Computed values

We ran r2SCAN+rVV10 on the reaction O-H* + SnMe(NMe2)3 → O-SnMe(NMe2)2* + HNMe2 (first ligand exchange) on low-cristobalite SiO<sub>2</sub>(101) carrying 4.9 single (Q³) SiOH groups per 100 Å² (A<sub>cell</sub> = 1.63 nm²) and found that its vacuum-referenced highest occupied level of the reacted slab once any volatile product has desorbed is -5.22 eV, its energy of the slab's lowest unoccupied state relative to the vacuum level after reaction and removal of any gas-phase product is -1.13 eV and its outward dipole of the supercell after the reaction and removal of any gaseous by-product, minus that of the pre-reaction surface is 0.76 e Å.
We ran LAK on r2SCAN geometries on an In atom (bonded to 6 O; to 5 O without the defect; 2.49 Å from the defect) at an O vacancy (charge +2; the missing O was bonded to 1 In and 2 Ga; nearest metals Ga at 2.1 Å, Ga at 2.4 Å, In at 2.5 Å, Ga at 3.6 Å and Ga at 3.6 Å) in amorphous In-Ga oxide (In:Ga = 1:5) (remark: such values missed their lab check, which had only other elements; a learned potential made the glass; includes a lasting rearrangement of the glass) and found that its nuclear quadrupole interaction constant C_Q(¹¹⁵In) is -272 MHz.
We ran optB86b-vdW on r2SCAN geometries on the point defect Ni<sub>i</sub> in hexagonal MoC (molybdenum monocarbide) (space group P-6m2) (remark: not checked against measurements) and found that its heat of solution of Ni from bulk nickel is 4.96 eV.
We ran r2SCAN meta-GGA on the point defect V<sub>O</sub> in θ-alumina (O site with 3 Al ligands, mean bond length 1.79 Å, net spin moment 1 μB when the charge is +1 and 0 μB when it is 0, metastable geometry at charge +1) (remark: one charge is never the lowest (negative U)) and found that its generalized coordinate change ΔQ, charge states +1/0 is 2.04 amu^½ Å and its peak atomic displacement for the +1/0 charge-state pair is 0.21 Å.
When monolayer PbS in the SnS structure (initialized with a polar distortion and relaxed) is calculated with DFT (PBEsol) (remark: not checked against measurements; it has no polar well), the lattice constant along the armchair (AC) axis is 4.167 Å, the lattice constant along the zigzag direction is 4.167 Å, the vertical distance between the topmost and bottommost atoms is 2.81 Å and the polar displacement of the metal atoms along the armchair direction is -0.001 Å.
We ran r2SCAN meta-GGA on an In atom (bonded to 5 O; 2.47 Å from the defect) at an O vacancy (charge +2; the missing O was bonded to 2 In, 1 Ga and 1 Zn; nearest metals Ga at 1.6 Å, Zn at 1.9 Å, In at 2.5 Å, In at 2.7 Å and In at 3.3 Å) in amorphous 2:1:2 indium-gallium-zinc oxide (remark: not checked against measurements; a learned potential made the glass; includes a lasting rearrangement of the glass; without the cell's charged background, about 0.2 eV higher per unit of positive charge; with the core hole its sign may differ) and found that its initial-state In 1s core-level shift (CLS) from the mean In binding energy in the defect-free film is 0.48 eV and its initial-state ΔBE(In 1s) vs. the same atom without the defect is 0.24 eV.
We ran r2SCAN on r2SCAN+rVV10 geometries on a surface Si atom (bonded to 3 N, and to N of the adsorbate; 0.3 Å below the adsorbate-free surface's top heavy atom; one of 2 alike) beside intact adsorbed SiMe2(NMe2)2 on bare β-Si<sub>3</sub>N<sub>4</sub> (0001) surface (coverage = 0.67/nm2) (remark: the surface is metastable, as it has a lower form; at best metastable, as a reacted form is lower) and found that its ground-state q<sub>Bader</sub>(Si) is 3.02 e and its atoms-in-molecules (AIM) charge on Si with the core vacancy present and its charge counted is 2.87 e.
We ran PBEsol on HSE06 geometries on the N<sub>O</sub>-Ca<sub>Y</sub> complex in C-type yttrium oxide (charge -1, spin 1/2, on the Y site with 6 O at a mean 2.28 Å, about C1 symmetry, nucleus: Ca with 5 O at 2.29 to 2.41 Å and 1 N at 2.51 Å, part of the defect, 2.51 Å from the atom with the most spin) (remark: the isotropic part lacks core polarization) and found that its A<sub>iso</sub>(⁴³Ca) is -7.09 MHz and its anisotropic ⁴³Ca hyperfine constant b (A∥ = a + 2b) is -3.13 MHz.
When the Zr<sub>La</sub>-Al<sub>La</sub> complex in A-lanthanum oxide (lowest formation energy configuration for each q) is calculated with HSE06 hybrid DFT (remark: not checked against measurements), the (+/−) level relative to the valence band maximum is 4.66 eV, the pressure coefficient of ε(+1/-1) − E<sub>V</sub> is 10 meV/GPa and the linear pressure coefficient of E<sub>CBM</sub> − ε(+1/-1) is -5 meV/GPa.
When the second transition state in the aqueous cleavage of the Si-N bond of Si(CH3)2(NH2)-NHSiH3 (a cluster model of SiCN) by water (3 further explicit waters, in pure water, associative path; at this point: Si-N breaks and 2 H transfers) is calculated with ωB97M-V/SMD//B3LYP-D4, the Wiberg bond index (WBI) for the Si-N bond to the departing group is 0.48, the intrinsic atomic orbital (IAO) charge on the Si center is 1.59 e and the q<sub>IAO</sub>(leaving N) is -1.05 e.
We ran PBE0-D3(BJ)//ωB97X-D3(BJ) on the gas-phase ion-pair formation e⁻ + PdCl2(cod) → PdCl(cod)⁺ + Cl⁻ + e⁻ (cod: 1,5-cyclooctadiene) (remark: not checked against measurements) and found that its thermodynamic threshold (T = 0 K) is 6.38 eV.
When an In atom (bonded to 5 O; 3.57 Å from the defect) at an O vacancy holding two H (charge 0; as two H on metals; the missing O was bonded to 1 In and 2 Ga; nearest metals Ga at 2.0 Å, Ga at 2.2 Å, In at 2.7 Å, In at 3.4 Å and In at 3.6 Å) in amorphous 3:1:1 indium-gallium-zinc oxide is calculated with r2SCAN meta-GGA (remark: such values missed their lab check, which had only other elements; a learned potential made the glass), the nuclear quadrupole interaction constant C_Q(¹¹⁵In) is 87 MHz and the quadrupolar asymmetry parameter η<sub>Q</sub> is 0.82.
When a regular Si-Si bond with added NH near the interface of SiO2 on relaxed Si0.25Ge0.75(001) (distance from interface 2 into the Si<sub>0.25</sub>Ge<sub>0.75</sub>: 0.7 Å) is calculated with HSE06 hybrid DFT (remark: one site in one model), the total spin moment in charge state 0 is 0.00 μB.
When the reaction MoCp(CO)2(NO)* + O* → Mo(cyclo[CCHCHCHCH])(CO)2(NO)* + OH* on Mo(110) precovered with 4.6 O per nm² (slab cell with a surface area of 1.75 nm²) is calculated with r2SCAN+rVV10//rev-vdW-DF2 (remark: the same calculation in rev-vdW-DF2 missed its lab check on clean surfaces' barriers; the barrier may be too high, as the path starts above the reactants' lowest state; the clean surface's cell may differ in width), the difference in gas-referenced transition-state energy between the covered and clean surfaces (covered − clean) is 0.63 eV.
When B on Si's site next to vanadium (V, which isn't a vacancy) on Si's site in 4H-SiC (space group P63mc) (4H polytype, charge -1, spin 1/2, on the hexagonal site of Si and the quasi-cubic site of Si, about C1 symmetry, nucleus: Si with 4 C at 1.86 to 1.89 Å, 3.09 Å from the atom with the most spin) is calculated with PBEsol on HSE06 geometries (remark: the isotropic part lacks core polarization), the ²⁹Si a<sub>iso</sub> is -45.6 MHz and the ²⁹Si dipolar hyperfine coupling T (A∥ = a<sub>iso</sub> + 2T) is -1.91 MHz.
When the reactant complex of the gas-phase reaction CoCp(CO) + Si(OH)3(Si(OH)3) → Co(Si(OH)3)2Cp(CO) (triplet; second reactant: a molecular model of an oxygen vacancy, which is an Si-Si bond; surface modeled: silica) is calculated with ωB97X-D3(BJ), the internuclear distance R(Si-Si) of the bond that undergoes scission is 2.33 Å, the Mayer bond order of the Si-Si bond cleaved in the reaction is 0.89, the Co–Si bond length (shorter bond formed by the reaction) is 3.33 Å, the Mayer bond order of the shorter Co-Si bond formed in the reaction is 0.02, the cobalt–silicon distance of the longer bond formed during the reaction is 3.86 Å and the Mayer bond order of the longer Co-Si bond formed in the reaction is 0.00.